Computed values

We ran r²SCAN on CoTi<sub>2</sub>W [Cmmm, orthorhombic] and found that its B<sub>0</sub> is 177 GPa.
We ran GGA-PBEsol on Mg<sub>3</sub>Sc<sub>3</sub>Y [P6<sub>3</sub>/m, hexagonal] and found that its B<sub>0</sub> is 46 GPa.
We ran PET-OMat-S (machine-learned potential) on Mo<sub>12</sub>PbSn<sub>3</sub> [Fm-3, cubic] and found that its B<sub>0</sub> is 203 GPa.
When Ir<sub>7</sub>Rh<sub>2</sub> [P-31m, trigonal] is calculated with GGA-PBEsol, the B<sub>0</sub> is 368 GPa.